DFT results

Task: estimate the DFT-r2SCAN result for orthorhombic ZnSrO<sub>2</sub> (Pnma, #62).
Answer: electron effective mass for density of states calculations 0.34 m₀, lightest principal electron mass 0.31 m₀, largest principal value of the conduction-band effective mass tensor 0.39 m₀, splitting between the lowest and next conduction bands at the conduction band minimum 1.68 eV, hole density-of-states effective mass 7.08 m₀ and effective hole mass m<sub>h</sub>* along the direction of smallest mass 0.84 m₀

Q: What does DFT-r2SCAN give for tetragonal HgAuPd<sub>2</sub> (I4/mmm, #139)?
A: The calculated E<sub>gap</sub> is 0.00 eV.

Task: estimate the DFT-r2SCAN result for B2 IrSc.
Answer: calculated E<sub>gap</sub> 0.00 eV

Task: estimate the r2SCAN+rVV10 result for tetragonal Zr<sub>2</sub>P<sub>3</sub>Se (P4mm, #99).
Answer: mean atomic volume 17.5 Å³/atom

Q: What does DFT-r2SCAN give for CsNa(IO3)2 (R3)?
A: The E<sub>form</sub> is -0.96 eV atom⁻¹.

Q: What does DFT-r2SCAN give for cubic Os<sub>2</sub>HfMg (Fm-3m, #225)?
A: The magnetic moment per atom is 0.00 Bohr magnetons per atom.

Task: estimate the DFT-r2SCAN result for monoclinic Ca<sub>2</sub>Na<sub>3</sub>SbO<sub>6</sub> (C2/m, #12).
Answer: mean atomic volume 13.0 Å³/atom

Q: What does a calculation of masses (PBEsol's bands fitted to HSE06's, with spin-orbit coupling) give for Cu2ZnSiSe4 (I-4) (carriers: holes)?
A: The assured N<sub>v</sub>*K* for holes (HSE06) is 0.8 and the minimum same-k energy spacing between the topmost valence band and the next near the valence band maximum in HSE06 is 0.01 eV.

Q: What does the Bethe-Salpeter equation (on r2SCAN's bands) give for orthorhombic CaSiN<sub>2</sub> (Pna2<sub>1</sub>, #33) (gap: G0W0)?
A: The S<sub>1</sub> exciton binding energy (BSE) is 0.601 eV, the first bright exciton energy above S<sub>1</sub> is 203 meV, the energy spacing from the lowest singlet exciton (S<sub>1</sub>) to the first nondark one is 0.000 meV, the total oscillator strength of the lowest bright exciton is 0.30 per nm³, the lowest bright exciton oscillator strength for optimally polarised light is 0.9 per nm³ and the E(S<sub>1</sub>) − E(T<sub>1</sub>) is 67.1 meV.

Q: What does DFT-r2SCAN give for cubic Mo<sub>2</sub>KO<sub>6</sub> (Fm-3m, #225)?
A: The magnetic moment per atom is 0.00 Bohr magnetons per atom.

Q: What does r2SCAN+D3 give for triclinic H<sub>3</sub>F<sub>6</sub>N (P1, #1)?
A: The E<sub>form</sub> is -1.20 eV atom⁻¹.

Q: What does r2SCAN, Reuss's bound at 300 K give for full-Heusler SnTiRu<sub>2</sub>?
A: The Reuss bulk modulus K<sub>R</sub> at room temperature (r2SCAN) is 219 GPa.

Q: What does DFT-HSE06 give for tetragonal ordered LiMg<sub>0.5</sub>Cd<sub>0.5</sub>Sb (P-4m2, #115)?
A: The magnetic moment per atom is 0.00 Bohr magnetons per atom.

Q: What does DFT-r2SCAN give for hexagonal RuScGe (P-62m, #189)?
A: The spin polarization of the current (negative for minority spin) is 0.0 %, the smallest unscreened plasma frequency for any polarisation direction is 0.66 eV, the max. eigenvalue of the ω<sub>p</sub> tensor is 4.88 eV, the resistivity × mean free path (ρλ) is 27.3 10⁻¹⁶ Ω m², the ρ<sub>0λ</sub> along the optimal transport axis is 9.5 10⁻¹⁶ Ω m² and the resistivity times electron mean free path along the axis where the product is largest is 508.8 10⁻¹⁶ Ω m².

Task: estimate the DFT-HSE06 result for BeTh2O5 (Cm).
Answer: mean atomic volume 13.2 Å³/atom

Task: estimate the DFT-r2SCAN result for dolomite-type BaTi(BO3)2 (R-3) (remark: without LO-TO splitting).
Answer: maximum zone-center phonon frequency (no LO-TO splitting) 1233 1/cm